First-principles data

According to PBE, an I dopant on a Te site (ITe) in a sheet of Sb2Se2Te (under +1.5% of biaxial strain in its plane, 1 in 7) has an a-axis length of 4.209 Å, a vertical distance between the top and bottom atoms of 7.086 Å, an avg. dopant–NN distance (3 neighbors) of 3.270 Å and a per-atom area change ΔA/A_0 of 0.000 %.
At the PBEsol level, rhombohedral GST124 (GeSb2Te4) [R-3m] shows an a-axis length of 4.247 Å, a lattice constant c of 38.79 Å, a ρ of 6.797 g/cc, an average nearest-neighbor distance ⟨d_NN⟩ of 2.980 Å and a shortest interatomic contact of 2.932 Å. As measured, it has a = 4.25, c = 41 Å (trigonal) and a density of 6.467 g/cm³ (stable, layered, calculated from lattice parameters).